compound & symmetry & theory & energy of mixing ΔE_mix (reference states: Ca2IrRh3 and Sr2IrRh3, both in space group R-3m) [meV atom⁻¹] \\
\hline
SrCaIrRh3 & R3m & RPA@r2SCAN & 11.41 \\